r²SCAN+rVV10 gives In₂S₂Se₂Sr in Cccm, #66 a Sr-projected mean phonon frequency of 100 1/cm, an In-projected mean phonon frequency of 125 1/cm, a Se-projected mean phonon frequency of 139 1/cm and a S-projected mean phonon frequency of 227 1/cm.
DFT-r2SCAN predicts that La₂Rh₃Si₅ in Ibam, #72 has a La-projected mean phonon frequency of 123 1/cm, a Rh-projected mean phonon frequency of 148 1/cm and a Si-projected mean phonon frequency of 274 1/cm.
DFT-r2SCAN predicts that MgNa₄Se₆Si₂ in C2, #5 has a Na-projected mean phonon frequency of 140 1/cm, a Mg-projected mean phonon frequency of 185 1/cm, a Si-projected mean phonon frequency of 370 1/cm and a Se-projected mean phonon frequency of 130 1/cm.
r²SCAN+U predicts that cesium tetrafluoromanganate(II) (Cs₂MnF₄) in I4/mmm, #139 has a Cs-projected mean phonon frequency of 70 1/cm, a Mn-projected mean phonon frequency of 199 1/cm and a F-projected mean phonon frequency of 213 1/cm.
DFT-r2SCAN gives Ba3Pt2ZrO9 in P63/mmc a Ba-projected mean phonon frequency of 93 1/cm, a Pt-projected mean phonon frequency of 202 1/cm, a Zr-projected mean phonon frequency of 241 1/cm and an O-projected mean phonon frequency of 410 1/cm.
DFT-r2SCAN gives H₃NaNi in Pm3̄m, #221 a ⟨ω_ph⟩ of 697 1/cm, a Debye temperature from the first moment of the phonon density of states of 1337 K, a maximum phonon gap of 349 1/cm, a vibrational zero-point energy of 129.6 meV atom⁻¹ and a c_v at 298 K of 0.730 kJ/(kg K).
DFT-r2SCAN gives vanadium disilicide (VSi₂) in Fddd, #70 a Si-projected mean phonon frequency of 321 1/cm.
r²SCAN+U gives Ca3Mn2Ge3O12 in I41/a a Ca-projected mean phonon frequency of 224 1/cm, a Mn-projected mean phonon frequency of 280 1/cm, a Ge-projected mean phonon frequency of 294 1/cm and an O-projected mean phonon frequency of 452 1/cm.
DFT-r2SCAN predicts that C₃N₆Sm₂ in C2/m, #12 has a Sm-projected mean phonon frequency of 133 1/cm, a C-projected mean phonon frequency of 865 1/cm and a N-projected mean phonon frequency of 579 1/cm.
DFT-r2SCAN predicts that Al₂AuCuS₄ in I4̄2m, #121 has a Cu-projected mean phonon frequency of 111 1/cm, an Au-projected mean phonon frequency of 31 1/cm, an Al-projected mean phonon frequency of 314 1/cm and a S-projected mean phonon frequency of 274 1/cm.
DFT-r2SCAN predicts that Cu₃S₃TaTe in R3m, #160 has a Cu-projected mean phonon frequency of 127 1/cm, a Ta-projected mean phonon frequency of 160 1/cm, a Te-projected mean phonon frequency of 122 1/cm and a S-projected mean phonon frequency of 274 1/cm.
r²SCAN+rVV10 gives GaPSiSr₂ in P2₁/m, #11 a ⟨ω_ph⟩ of 167 1/cm, a Debye temperature from the first moment of the phonon density of states of 321 K, a maximum phonon gap of 50 1/cm, a vibrational zero-point energy of 31.1 meV atom⁻¹ and a c_v at 298 K of 0.384 kJ/(kg K).
DFT-r2SCAN predicts that HfInMnS₃ in Cmcm, #63 has a Mn-projected mean phonon frequency of 151 1/cm, an In-projected mean phonon frequency of 51 1/cm, a Hf-projected mean phonon frequency of 101 1/cm and a S-projected mean phonon frequency of 246 1/cm.
r²SCAN+rVV10 gives AcITl in R3̄m, #166 a Tl-projected mean phonon frequency of 84 1/cm, an Ac-projected mean phonon frequency of 76 1/cm and an I-projected mean phonon frequency of 68 1/cm.
DFT-r2SCAN predicts that delafossite CuO₂Rh has a Cu-projected mean phonon frequency of 165 1/cm, a Rh-projected mean phonon frequency of 260 1/cm and an O-projected mean phonon frequency of 531 1/cm.
r²SCAN+rVV10 predicts that K2CoSe2 in Ibam has a K-projected mean phonon frequency of 114 1/cm, a Co-projected mean phonon frequency of 167 1/cm and a Se-projected mean phonon frequency of 121 1/cm.
DFT-r2SCAN gives BaSb2O6 in P-31m a Ba-projected mean phonon frequency of 92 1/cm, a Sb-projected mean phonon frequency of 239 1/cm and an O-projected mean phonon frequency of 457 1/cm.
DFT-r2SCAN gives CaCdGe in P6̄2m, #189 a ⟨ω_ph⟩ of 133 1/cm, a Debye temperature from the first moment of the phonon density of states of 255 K, a maximum phonon gap of 0 1/cm, a vibrational zero-point energy of 24.7 meV atom⁻¹ and a c_v at 298 K of 0.320 kJ/(kg K).
r²SCAN+rVV10 gives HgSSn in P2₁/m, #11 a Hg-projected mean phonon frequency of 40 1/cm, a Sn-projected mean phonon frequency of 92 1/cm and a S-projected mean phonon frequency of 197 1/cm.
r²SCAN+U gives RbWO(P2O7) in P21/c a Rb-projected mean phonon frequency of 77 1/cm, a W-projected mean phonon frequency of 182 1/cm, a P-projected mean phonon frequency of 651 1/cm and an O-projected mean phonon frequency of 512 1/cm.
r²SCAN+rVV10 gives Ba₂CaTe₃ in P3̄m1, #164 a Ba-projected mean phonon frequency of 85 1/cm, a Ca-projected mean phonon frequency of 144 1/cm and a Te-projected mean phonon frequency of 86 1/cm.
r²SCAN+rVV10 gives antimony pentafluoride (SbF₅) in C2/c, #15 a Sb-projected mean phonon frequency of 234 1/cm and a F-projected mean phonon frequency of 329 1/cm.
DFT-r2SCAN predicts that Pt₈V in I4/mmm, #139 has a V-projected mean phonon frequency of 180 1/cm and a Pt-projected mean phonon frequency of 122 1/cm.
DFT-r2SCAN gives monoclinic strontium aluminate a Sr-projected mean phonon frequency of 128 1/cm, an Al-projected mean phonon frequency of 491 1/cm and an O-projected mean phonon frequency of 469 1/cm.